According to DFT-r2SCAN, an yttrium–nitrogen defect pair (Y_Zr–N_O) in monoclinic ZrO₂ (charge +4, at a 3-fold site of O, C1 symmetry, local vibrational mode: the 3rd highest of 3) (remark: its lab check passed, but had no case like this; the structure may be metastable in r2SCAN) has a harmonic ¹⁴N → ¹⁵N isotope shift for the defect N atom of -4.6 cm-1.